| crystal | case | theory | remark | W 4f7/2 core-level binding energy (CLBE, Fermi-level reference, aligned to one measured peak) [eV] | XPS chemical shift of W 4f7/2 from the substrate component [eV] |
|---|---|---|---|---|---|
| W(110) (clean surface) | surface W atom (bonded to 10 W, and to N and Ta of the adsorbate; 0.2 Å above the adsorbate-free surface's top heavy atom; one of 2 alike) beside intact adsorbed Ta(NMe2)5, areal coverage of 0.88 per square nanometer | PBEsol ΔSCF on r2SCAN+rVV10 geometries | its lab check passed, but had no case like this; partly dissociated, with a bond stretched by over 18%; at best metastable, as a reacted form is lower | 31.28 | -0.11 |